Calculated properties

Within PBEsol on r2SCAN geometries, a recoiling O atom in Al2O3 (corundum structure, bonded to 4 Al, 190-atom cell at 0 K, kicked about 3° off [10-10], 39° from pointing at a bonded neighbour, on a line that passes 0.2 Å from the O atom 2.9 Å ahead, one trajectory after a recoil of 56.3 eV) (remark: not checked against measurements) is found to have a highest potential energy of any trajectory frame, referenced to the ideal crystal of 38.06 eV. The Si recoil in silicon in Fd$\bar{3}$m, cubic (bonded to 4 Si, 144-atom cell at 0 K, kicked along [1 0.47 0.85], 16° from pointing at a bonded neighbour, on a line that passes 0.7 Å from the Si atom 2.3 Å ahead, one trajectory after a recoil of 14.3 eV) was studied in r2SCAN molecular dynamics, where its ΔE$_{pot}$ at 37.02 fs (relative to the pristine crystal) equals 7.31 eV, its ΔE$_{pot}$ at 54.63 fs (relative to the pristine crystal) equals 10.52 eV and its ΔE$_{pot}$ at 86.34 fs (relative to the pristine crystal) equals 12.18 eV.